Q: What does r2SCAN ΔSCF give for a Ga atom (neighbours O at 1.83, 1.85 and 1.90 Å; H at 1.58 Å; nearest metal Ga at 3.09 Å; 1.58 Å from the defect) at an O vacancy holding one H (charge +1; as H on metal; the missing O was bonded to 1 In and 3 Ga; nearest metals Ga at 2.0 Å, Ga at 2.3 Å, Ga at 2.4 Å, In at 2.5 Å and Ga at 3.7 Å) in amorphous InGaZnO$_{4}$ (a-InGaZnO$_{4}$) (remark: not checked against measurements; a learned potential made the glass; without the cell's charged background, about 0.2 eV higher per unit of positive charge)?
A: The ΔE$_{B}$(Ga 2p) with respect to the pristine-film Ga average is -0.04 eV.